transition-state theory on HSE06-D3(BJ)//r²SCAN+rVV10 gives the reaction Ru(dmbd)(CO)3 → Ru(dmbd)(CO)2* + CO (Ru(dmbd)(CO)3 = tricarbonyl(2,3-dimethylbutadiene)ruthenium) at a full inhibitor layer of trimethoxy(propyl)silane (bound by Si(nPr)(OMe)3 + H* → SiC5H13O2* + CH4O; 2.8 per nm²), less one molecule per cell, on amorphous SiO2 with 4.1×10¹⁴ OH/cm² (supercell area 1.45 nm², p_gas = 10 Pa) (remark: not checked against measurements; from a constrained structure, not a true saddle; one patch of a glass that a learned potential made; the products lie above the transition state; the slab has a lower form; with estimated vibrations) a log10 of the surface reaction rate constant relative to the adsorbed state, k in s⁻¹, T = 250 °C of -11.2.
transition-state theory on optB88-vdW//r²SCAN+rVV10 predicts that the reaction Ru(PhEt)(Et-chd) → Ru(PhEt)* + Et-chd* (Ru(PhEt)(Et-chd) = (1-ethyl-1,4-cyclohexadiene)(ethylbenzene)ruthenium) at a full inhibitor layer of acetic acid (bound by AcOH → C2H3O2* + ½ H2; 7.6 per nm²), less one molecule per cell, on bare Ru(0001) (1.57 nm² cell, gas at 10 Pa) (remark: not checked against measurements; a surface atom is drawn up, over an unknown barrier; from a constrained structure, not a true saddle; its electronic state is in doubt; with estimated vibrations) has a log10 of the surface reaction rate constant relative to the adsorbed state, k in s⁻¹, T = 250 °C of -54.3.
transition-state theory on optB88-vdW//r²SCAN+rVV10 gives the reaction N-H* + Hf(NMe2)4 → N-Hf(NMe2)3* + HNMe2 (Hf(NMe2)4 = tetrakis(dimethylamido)hafnium) at a full inhibitor layer of acetylacetone (enol) (bound by Hacac + NH2* → C5H7O2* + NH3; 3.4 per nm²) on non-crystalline Si3N4 with 4.3 surface NH2 and 4.3 surface NH per square nanometer (supercell area 1.16 nm², p_gas = 10 Pa) (remark: not checked against measurements; from a constrained structure, not a true saddle; its edge-sharing tetrahedra may be unusually reactive; one patch of a glass that a learned potential made; the slab has a lower form; with estimated vibrations) a log10 of the surface reaction rate constant relative to the adsorbed state, k in s⁻¹, T = 250 °C of -44.2.
transition-state theory on optB88-vdW//r²SCAN+rVV10 predicts that the reaction [C2H5O]* + HfCl4 → Cl* + [C2H5O]HfCl3 at a full inhibitor layer of ethanol (bound by EtOH + OH* → C2H5O* + H2O; 5.4 per nm²), less one molecule per cell, on amorphous Al2O3 with 7.2×10¹⁴ OH/cm² (supercell area 1.11 nm², p_gas = 10 Pa) (remark: not checked against measurements; from a constrained structure, not a true saddle; one patch of a glass that a learned potential made; the products lie above the transition state; the slab has a lower form; with estimated vibrations) has a log10 of the surface reaction rate constant relative to the adsorbed state, k in s⁻¹, T = 250 °C of 2.5.